Calculated properties

r²SCAN run on K3 N1 O3 [I4cm, tetragonal] finished: mean on-site force constant Φ_ii of K = 38 N/m, mean on-site force constant Φ_ii of N = 527 N/m, mean on-site force constant Φ_ii of O = 220 N/m
r2SCAN+U run on Ge1 Mn1 Ni2 O6 [R3, rhombohedral] finished: mean on-site force constant Φ_ii of Ni = 236 N/m, mean on-site force constant Φ_ii of Mn = 411 N/m, mean on-site force constant Φ_ii of Ge = 358 N/m, mean on-site force constant Φ_ii of O = 238 N/m
r2SCAN+rVV10 run on Ba2 Mn1 Te3 [Pnma, orthorhombic] finished: mean on-site force constant Φ_ii of Ba = 57 N/m, mean on-site force constant Φ_ii of Mn = 84 N/m, mean on-site force constant Φ_ii of Te = 72 N/m
r²SCAN run on Ge7Si9 [Pm] finished: mean on-site force constant Φ_ii of Ge = 201 N/m, mean on-site force constant Φ_ii of Si = 212 N/m
r²SCAN run on Ba2 O7 Si2 Zn1 [C2/c, monoclinic] finished: mean on-site force constant Φ_ii of Ba = 99 N/m, mean on-site force constant Φ_ii of Zn = 191 N/m, mean on-site force constant Φ_ii of Si = 732 N/m, mean on-site force constant Φ_ii of O = 280 N/m
r2SCAN+rVV10 run on dimercury sulfate [P2/c, monoclinic] finished: mean on-site force constant Φ_ii of Hg = 131 N/m, mean on-site force constant Φ_ii of S = 1143 N/m, mean on-site force constant Φ_ii of O = 342 N/m
r2SCAN+rVV10 run on As1 Sc3 Te3 [P6₃/m, hexagonal] finished: mean on-site force constant Φ_ii of Sc = 105 N/m, mean on-site force constant Φ_ii of As = 104 N/m, mean on-site force constant Φ_ii of Te = 93 N/m
r²SCAN run on Mg1 S4 Zn3 [P4̄3m, cubic] finished: mean on-site force constant Φ_ii of Mg = 125 N/m, mean on-site force constant Φ_ii of Zn = 107 N/m, mean on-site force constant Φ_ii of S = 149 N/m
r2SCAN+rVV10 run on silicon ditelluride [Ibam, orthorhombic] finished: mean on-site force constant Φ_ii of Si = 187 N/m, mean on-site force constant Φ_ii of Te = 109 N/m
r2SCAN+U run on Ca2CoNbO6 [P21/c] finished: mean on-site force constant Φ_ii of Ca = 118 N/m, mean on-site force constant Φ_ii of Co = 438 N/m, mean on-site force constant Φ_ii of Nb = 487 N/m, mean on-site force constant Φ_ii of O = 218 N/m
r2SCAN+U run on 8H hexagonal barium manganese trioxide finished: mean on-site force constant Φ_ii of Ba = 97 N/m, mean on-site force constant Φ_ii of Mn = 442 N/m, mean on-site force constant Φ_ii of O = 187 N/m
r²SCAN run on magnesium orthostannate [Pbam, orthorhombic] finished: mean on-site force constant Φ_ii of Mg = 165 N/m, mean on-site force constant Φ_ii of Sn = 466 N/m, mean on-site force constant Φ_ii of O = 216 N/m